First-principles data

PET-OMAD-S (machine-learned potential) run on CdHg3Ge2Si2P8 (space group C2, No. 5) (remark: without LO-TO splitting) finished: highest optical phonon frequency at Γ = 524 cm⁻¹
LDA run on MnRhNiIn (space group Pmmm, No. 47) (remark: without LO-TO splitting) finished: highest optical phonon frequency at Γ = 255 cm⁻¹
PET-OMat-S (machine-learned potential) run on Nb7Ge (space group I4/mmm, No. 139) (remark: without LO-TO splitting) finished: highest optical phonon frequency at Γ = 215 cm⁻¹
rVV10 run on C6H6N2O2Te (space group P-1) (remark: without LO-TO splitting) finished: highest optical phonon frequency at Γ = 3337 cm⁻¹